Simulation summary

In the lab, ReO3 (Pm-3m) shows a shear modulus of 125.76 GPa (cubic, 293 K, Hill average from single-crystal elastic constants, resonance), a C11 of 570 GPa (ReO3 type, single crystal, 303 K, free vibration resonance), a C12 of 7 GPa (ReO3 type, single crystal, 303 K, free vibration resonance), a C44 of 68 GPa (ReO3 type, single crystal, 303 K, free vibration resonance) and a Poisson's ratio of 0.212 (cubic, 300 K, Hill average from single-crystal elastic constants, ultrasonic pulse).
Q: What does PET-OMAD-S (machine-learned potential) give for cubic ReO3 (Pm-3m)?
A: The GH is 132.9 GPa, the modulus of elasticity (Hill average) is 338.0 GPa, the elastic stiffness coefficient c11 is 642.0 GPa, the elastic stiffness coefficient c12 is 48.90 GPa, the elastic stiffness coefficient c44 is 72.36 GPa and the νH is 0.272.

Q: What does GFN1-xTB (tight binding) give for zinc-blende SiGe (F-43m)?
A: The GH is 38.81 GPa, the modulus of elasticity (Hill average) is 99.55 GPa and the energy relative to the Cm phase is 15.74 meV/atom.